{"formula": "YSi", "sg": "Cmcm", "case": "Si-rich by 0.2 at.%", "xc": "PBEsol + dilute-defect thermodynamics", "remark": "the same calculation in r2SCAN missed its lab check on diffusion in compounds; a lower path may exist", "effective activation energy at 300 °C of diffusion by the Si antisite-vacancy pair, formation plus migration (along c) [eV]": 2.31, "effective activation energy at 300 °C of diffusion by the divacancy, formation plus migration (along c) [eV]": 5.18, "effective activation energy at 300 °C of diffusion by the Si interstitial, formation plus migration (along c) [eV]": 2.49}